[DFT (r2SCAN)] YPS4 in I41/acd, self-trapped electron: trapping energy = 0.21 eV, level below conduction band = 1.25 eV, distortion energy = 1.04 eV
[hybrid DFT (HSE06)] aluminum arsenide, pair made of a C-for-As substitution and a C-for-As substitution (remark: at or just beyond a band edge in HSE06): transition level above valence band (-1/-2) = -0.04 eV, transition level below conduction band (-1/-2) = 2.13 eV